compound & case & functional & remark & adsorption energy before reaction (negative if bound) [eV] & reaction energy ΔE, separated reactants → separated products [eV] & E(separated products, best site found) − E(separated reactants) [eV] & reaction energy ΔE, separated reactants → adsorbed products (before desorption) [eV] & product desorption energy [eV] \\
\hline
amorphous SiO2 with 4.1 OH per nm² & reaction O-H* + SiH3(NSi2H6) → O-SiH2(NSi2H6)* + H2 (first ligand exchange), 1.45 nm² cell & HSE06-D3(BJ)//r²SCAN+rVV10 & not checked against measurements; one patch of a glass that a learned potential made & -0.92 & -1.35 & -1.68 & -1.42 & 0.07 \\